First-principles data

crystal, space group, system, functional, remark, result
bare Rh(111) surface, -, "ordered monolayer of the alkyne C14H26 (R-C≡CH → RCC* + ½ H2, R = dodecyl)", rev-vdW-DF2, "not checked against measurements; a small difference, which magnifies errors", "incremental reaction energy per added molecule (4.02 → 4.60 nm⁻², negative if exothermic) -2.6 eV; incremental reaction energy per added molecule (4.60 → 5.36 nm⁻², negative if exothermic) -2.0 eV"
4H-SiC, -, "substitutional Al impurity at the Si site adjacent to a substitutional Mg impurity at the Si site, 4H polytype, charge 0, spin 3/2, on the hexagonal site of Si and the quasi-cubic site of Si, about Cs symmetry, nucleus: C with 3 Si at 1.86 to 1.87 Å and 1 Mg at 2.12 Å, 3.53 Å from the atom with the most spin", r2SCAN on HSE06 geometries, in a test radical the isotropic part was over 25% off the all-electron value, carbon-13 contact hyperfine coupling 22.5 MHz; ¹³C anisotropic hyperfine parameter b (A∥ = a + 2b) 14.2 MHz
"deposition of HfSi₂(s) from HfBr₄(g) and 2 SiH₄(g), releasing 2 H₂(g) and 4 HBr(g)", -, -, r2SCAN+rVV10//rev-vdW-DF2, "this method missed its lab check, putting depositions too far uphill", reaction energy (electronic) 3.73 eV; ΔG at 200 °C with each gas at 1 bar 1.98 eV; ΔG at 300 °C with each gas at 1 bar 1.65 eV; ΔG at 400 °C with each gas at 1 bar 1.31 eV
zinc blende AlN with Si on 8.33% of the cation sites and C on 8.33% of the anion sites, -, "stress-free, one quasi-random Al44Si4C4N44 cell", DFT-r2SCAN, not checked against measurements, energy referenced to the wurtzite polymorph 34.7 meV per formula unit
Si₃H₈* → SiH₃SiH₂* + SiH₃* step on a mixed Ni/Si-terminated NiSi(111) slab carrying 6.9 co-adsorbed Cl per nm², -, supercell area of 1.16 nm², rev-vdW-DF2, not checked against measurements; an adsorbed state may be short-lived, ΔE of reaction with adsorbates at infinite separation -0.71 eV
amorphous In-Ga-Zn-O (In:Ga:Zn = 3:1:2), -, "O atom (bonded to 3 In and 1 Zn; 3.94 Å from the defect) at interstitial H (charge -1; as a hydroxyl; nearest metals In at 2.5 Å, In at 2.6 Å, Zn at 2.6 Å, Zn at 2.7 Å and Zn at 2.7 Å)", DFT-r2SCAN, "not checked against measurements; a learned potential made the glass; metals trap two of the electrons, and in HSE06 such forms are almost never as stable as charge +1; includes a lasting rearrangement of the glass; without the cell's charged background, about 0.2 eV higher per unit of positive charge; with the core hole its sign may differ", "O 1s binding energy shift without final-state effects, relative to the O average in the defect-free film 0.08 eV; O 1s binding energy shift without final-state effects, relative to the same atom in the absence of the defect 0.28 eV"
amorphous Ga-Zn-O with Ga:Zn = 1:1, -, "O atom (bonded to 1 Ga and 3 Zn at 1.91 to 2.08 Å), defect-free quenched configuration #7", HSE06 on r2SCAN geometries, such values missed their lab check; a learned potential made the glass, ¹⁷O QCC (C_Q) 1.73 MHz
"Ge-doped BP (F-43m, 6.25% of P sites substituted, 2.7×10²¹ cm⁻³)", -, "regularly spaced neutral dopants, constrained to the pristine r2SCAN cell, no SO coupling", DFT-r2SCAN, not checked against measurements, "host-core-aligned shift of the valence band maximum (VBM) with doping 0.310 eV; fraction of spectral weight preserved at the valence band edge 90 %; Ge share of the VB edge 8.1 %; shift of the conduction band minimum on doping, referenced to the host atomic cores 0.150 eV; band-unfolding weight of the CBM state 98 %; projection of the CBM state onto Ge 2.5 %"
regular Si-Si bond with added H near the interface of SiO₂ on relaxed Si₀.₂₅Ge₀.₇₅(001), -, "0.7 Å deep in Si₀.₂₅Ge₀.₇₅, measured from interface 2", DFT-HSE06, one site in one model; the passivant doesn't stay bonded at the defect; the defect moves or rebonds away from this site; its rebonding leaves an atom further out short of a bond; this method missed its lab check, (+1/-1) charge transition level above the VBM of Si₀.₂₅Ge₀.₇₅ 0.39 eV
monoclinic HfO₂, -, "substitutional Ca impurity at the Hf site adjacent to a Cu interstitial, charge 0, spin 1/2, about C1 symmetry, nucleus: Hf with 7 O at 2.05 to 2.22 Å and 1 Cu at 2.58 Å, 2.58 Å from the atom with the most spin", DD-PBE0 on HSE06 geometries, -, atomic spin population (Voronoi partitioning) -0.005 electrons
amorphous In-Ga-Zn-O (In:Ga:Zn = 4:1:1), -, "Ga atom (bonded to 4 O; 2.56 Å from the defect) at an O vacancy (charge 0; the missing O was bonded to 2 In and 1 Ga; nearest metals In at 1.3 Å, In at 1.9 Å, Ga at 2.6 Å, Zn at 3.1 Å and In at 3.9 Å)", DFT-r2SCAN, not checked against measurements; a learned potential made the glass; with the core hole its sign may differ, "Ga 1s binding energy shift without final-state effects, relative to the Ga average in the defect-free film 0.21 eV; Ga 1s binding energy shift without final-state effects, relative to the same atom in the absence of the defect 0.49 eV"
wurtzite ZnO, P63mc, "Cu on Zn's site next to S on O's site, charge +1, spin 1, about Cs symmetry, nucleus: O with 4 Zn at 1.95 to 1.98 Å, 5.34 Å from the atom with the most spin, mean of 2 alike", DFT-HSE06, -, site-projected net spin of p character (PAW sphere) 0.019 electrons
antipolar orthorhombic HfO₂ (Pbca) with 6.25% of the cations replaced by Y and 3.12% of the anions by H, -, "fully relaxed Hf₃₀Y₂O₆₂H₂ supercell, one special quasi-random structure", HSE06 on r2SCAN+rVV10 geometries, not checked against measurements, calculated band gap E_g (counting any defect levels) 5.88 eV
zinc-blende CdTe, -, substitutional Mg impurity at the Cd site, DFT-HSE06, -, "closest magnesium–tellurium distance, charge state 0 2.77 Å; off-center distance of the Mg dopant, charge state 0 0.03 Å"
AbC BcA stacking configuration of the parallel MgBr₂-on-SnSe₂ bilayer, -, "site order bottom to top, uppercase = anion, coherently strained layers", optB86b-vdW, not checked against measurements, electrostatic potential difference (vacuum above minus vacuum below) 122.0 mV; interlayer shear mode (SM) frequency for rigid layers 13.4 cm^-1; interlayer breathing mode of rigid layers 28.5 cm^-1
m-ZrO₂(010) with TiN(001) top and bottom electrodes and 5.5 additional O atoms per nm², -, O atom (bonded to 2 Ti at 1.94 to 2.07 Å and 1 Zr at 2.01 Å; 2.7 Å from the defect's centre; 1.7 Å into the monoclinic ZrO2(010) from the electrode's outer plane) at F on O's site (2.0 Å into the monoclinic ZrO2(010) from the electrode's outer plane) in a stack, LAK ΔSCF on r2SCAN geometries, atoms' shifts narrowly missed their lab check; one small model of the interface; the shift's zero is unsure by a few tenths of an eV, binding-energy shift of the O 1s photoelectron line from its mean position in defect-free m-ZrO₂(010) at 3–5.5 Å from the metal -0.68 eV
amorphous In-Ga-O with In:Ga = 1:5, -, "O atom (bonded to 3 Ga; to 2 Ga without the defect; 2.53 Å from the defect) at interstitial H (charge -1; as H on metal; nearest metals Ga at 1.5 Å, In at 2.5 Å, Ga at 2.8 Å, Ga at 2.9 Å and Ga at 3.2 Å)", DFT-r2SCAN, "not checked against measurements; a learned potential made the glass; usually not the lowest form at this charge; without the cell's charged background, about 0.2 eV higher per unit of positive charge; with the core hole its sign may differ", "O 1s binding energy shift without final-state effects, relative to the O average in the defect-free film -0.24 eV; O 1s binding energy shift without final-state effects, relative to the same atom in the absence of the defect 0.11 eV"
bixbyite In₂O₃, -, "substitutional Ag impurity at the In site, indium site having 6 oxygen neighbours, mean distance 2.18 Å, excess of spin-up over spin-down worth 1 μB at charge +1 and 0 μB at charge 0, charge 0 relaxed to a metastable form", DFT-HSE06, "a lower electronic state was found; the host also self-traps holes; from an extrapolated curve; such barriers missed their lab check, and real ones can be far lower", "classical hole-capture energy barrier from the crossing of the configuration-coordinate curves, initial charge 0 0.03 eV"
SiH(CH₃)₃* → Si(CH₃)₃* + H* on Ir(111) already carrying 7.8 × 10¹⁴ CH₃/cm², -, supercell area of 1.03 nm², rev-vdW-DF2, "this method missed its lab check on clean surfaces' barriers; the barrier may be too high, as the path starts above the reactants' lowest state; the layer rearranges into a higher form than its reference, and a lower one may exist; the clean surface's value is doubtful", "TS energy shift, covered minus clean surface, gas-referenced 1.46 eV"
acid dissociation [Ag(C₂H₄NO₂)(H₂O)₂] ⇌ [Ag(C₂H₄NO₂)(OH)]⁻ + H₂O + H⁺ in aqueous solution, -, "ligand, in any protonation state: glycinate", PBE0-D3(BJ)/SMD//B3LYP-D4 with 12 explicit outer waters, the same calculation in ωB97M-V/SMD missed its lab check; the method's mean absolute error on like measurements is 2.2 log units, acid dissociation constant (pKa) at 25 °C 9.0
amorphous In-Zn-O with In:Zn = 1:5, -, "O atom (bonded to 4 Zn; 3.98 Å from the defect) at an O vacancy holding two H (charge +2; as one H on metal and a hydroxyl; the missing O was bonded to 2 In and 2 Zn; nearest metals Zn at 1.8 Å, In at 2.4 Å, In at 2.4 Å, Zn at 2.8 Å and Zn at 3.6 Å)", LAK on r2SCAN geometries, such values missed their lab check; a learned potential made the glass, ¹⁷O QCC (C_Q) 1.78 MHz
RhAl, Pm-3m, Ag on Rh's site, DFT-r2SCAN, not checked against measurements, "Ag impurity formation energy, referenced to bulk Ag and bulk Rh 2.99 eV"
the aqueous cleavage of the Si-Ge bond of Si(GeH3)(OH)2-GeH3 (a cluster model of SiGe) by water, -, "1 further explicit water, in pure water, direct path with no adduct", r2SCAN-D4/SMD//B3LYP-D4, this method missed its lab check; the change with temperature is unreliable; ωB97M-V's barriers for Ge and SiGe are far above those from measured etch rates, log10 of the Eyring rate constant per bond (s⁻¹) in pure water at 80 °C 0.0; log10 of the Eyring rate constant per bond (s⁻¹) in pure water at 160 °C 1.1
MoOF₄ on NH/Mo(110) at a precoverage of 10.7 NH/nm², -, supercell area of 1.12 nm², rev-vdW-DF2, this method missed its lab check on clean surfaces, adsorption energy (negative values indicate binding) -2.54 eV
prereactive complex in the gas-phase abstraction reaction of O atoms with GeH₄ forming GeH₃ and OH, -, spin multiplicity 3, ωB97X-D3(BJ), -, "S − ΣS(free reactants) at 298 K, 1 bar -57.7 J/(mol K); q_Hirshfeld (first reactant fragment) -0.02 e; fragment spin population of reactant 1 0.03"
ordered Hf₀.₅Zr₀.₅O₂, Pc, "substitutional W impurity at the Hf site adjacent to a H interstitial, polar orthorhombic phase, Hf and Zr in alternate (001) planes, charge +1, spin 1, about C1 symmetry, nucleus: Zr with 7 O at 2.03 to 2.27 Å, 3.37 Å from the atom with the most spin", PBEsol on HSE06 geometries, not checked against measurements, C_Q(⁹¹Zr) 21.9 MHz
MgZnO2, Pmc21, "K on Mg's site, an ordered alloy, with the pure elements as reservoirs", DFT-HSE06, not checked against measurements, "formation energy for E_F in the middle of the band gap 5.17 eV; energetically most favorable charge state, Fermi level halfway between VBM and CBM -1 e; ΔE_f(q = +1) with the Fermi energy at the VBM 5.71 eV; ΔE_f(q = 0) with the Fermi energy at the VBM 6.18 eV; ΔE_f(q = -1) with the Fermi energy at the VBM 7.10 eV"
SiBr₄ + CH₃C(O)OH → SiBr₃OC(CH₃)(O) + HBr (gas-phase protonolysis), -, -, transition-state theory with Eckart tunneling on PBE0-D3(BJ)//ωB97X-D3(BJ), "the same calculation in ωB97M-V missed its lab check on rates; part of the path wasn't followed, so the barrier may be higher", log₁₀ of the rate coefficient in cm³ molecule⁻¹ s⁻¹ at 100 °C in the high-pressure limit -22.3; log₁₀ of the rate coefficient in cm³ molecule⁻¹ s⁻¹ at 200 °C in the high-pressure limit -20.8; log₁₀ of the rate coefficient in cm³ molecule⁻¹ s⁻¹ at 300 °C in the high-pressure limit -19.8; log₁₀ of the rate coefficient in cm³ molecule⁻¹ s⁻¹ at 400 °C in the high-pressure limit -19.0
gas-phase dissociative ionization e⁻ + Ge(Me-amd)2 → Ge(Me-amd) + Me-amd⁺ (rearranged) + 2 e⁻, -, "Me-amd: N,N'-dimethylacetamidinato", PBE0-D3(BJ)//ωB97X-D3(BJ), not checked against measurements, thermochemical reaction threshold ΔE(0 K) 11.13 eV
the gas-phase protolysis NbI5 + (CH3)2NNH2 → Nb(CH3N(CH3)NH)I4 + HI, -, -, ωB97X-D3(BJ), -, "singlet TS entropy relative to isolated reactants (T = 298 K, p = 1 bar) -201.5 J/(mol K); ZPE contribution to ΔH‡ relative to the separated reactants on the singlet surface 3.1 kJ/mol"
As substituting for Si at the coincidence interface of C54 TiSi2(001) with N-terminated TiN(111), -, "substituting on the most open Si site, one solute atom per 1.38 nm², matched at 7:19 surface cells, rotated by 4.2°, TiN strained by -3.1% and -3.6%, with a the shortest axis and c the longest", DFT-r2SCAN, "not checked against measurements; an idealized interface, with no sites tried inside the TiN", ΔE_seg from a substitutional site in bulk TiSi₂ (negative = attractive) 0.23 eV
the aqueous cleavage of the Si-O bond of SiF3-OSiH3 (a cluster model of SiO2) by water, -, "1 further explicit water, in pure water, associative path", ωB97M-V/SMD//B3LYP-D4, this method missed its lab check, "ΔG(separated reactants → reactant complex) at 25 °C 17.5 kJ/mol; relative Gibbs energy of intermediate 1 (adduct, 25 °C, separated reactants = 0) 15.2 kJ/mol; ΔG‡ of TS2 (2 H transfers) measured from the separated reactants at 25 °C 53.3 kJ/mol; G(INT2, adduct) − G(separated reactants) at 25 °C 28.2 kJ/mol; Gibbs energy ΔG of the Si–O bond-breaking transition state TS3 at 25 °C referenced to infinitely separated reactants 31.5 kJ/mol; Gibbs free energy of the product complex relative to the separated reactants at 25 °C 24.8 kJ/mol"